Simulation summary

When Si: silicon with 1 Ni, 1 P and 2 H added, and 2 Si removed, structure 84c535 is calculated with our DFT code (PBEsol), the energy referenced to the starting point is -0.39 eV.
We ran PBEsol interface lineup with HSE06 oxide band edges on TiC-gated 1.8 nm HfO2 on 0.74 nm SiO2 IL (Sc ×2 in cap plane, N ×3 in O plane) and found that its effective work function φ_eff is 4.59 eV.
We ran DFT-HSE06 on AlKS2 (I4/mcm, #140) and found that its computed band gap is 4.94 eV.
We ran DFT-r2SCAN on AlLaH6 (R-3m, #166) and found that its formation energy from the elements is -0.43 eV/atom.
We ran VASP (PBEsol) on CuGaO2 with Mg impurities at 10^17.5 cm⁻³, obtained under growth conditions of T = 890 °C, anion share 1 and Cu share 1 and found that its log₁₀(p/cm⁻³) is 20.47.
When NbBO4 (I41/amd) is calculated with DFT-HSE06, the computed lowest direct bandgap is 4.32 eV.
We ran DFT-PBE on the (110) face of TlLa2 (I4/mmm, #139) and found that its surface energy per unit area is 0.61 J/m^2.
We ran r²SCAN+rVV10 on the (11-20) surface of β-Ge3N4 (P63/m) and found that its ionization potential (IP) is 5.46 eV.